Simulation summary

Task: estimate the RPBE result for substitutional Sn on Co sites at the Σ11 (113)[1-10] symmetric tilt grain boundary of fluorite-type CoSi2 (1 solute atom per 0.94 nm²) (remark: not checked against measurements).
Answer: E_seg,min (from a substitutional site in bulk CoSi2, negative if bound) -0.77 eV

Q: What does RPBE+D4 give for Ta substituting for Si at the coincidence interface of Si-terminated CoSi2(111) with two sheets of graphene (one solute atom per 1.10 nm², matched at 3:7 surface cells, rotated by 10.9°, graphene strained by 0.1% and 0.1%) (remark: not checked against measurements; an idealized interface, with no sites tried inside the graphene)?
A: The E_seg,min (from a substitutional site in bulk CoSi2, negative if bound) is -0.45 eV.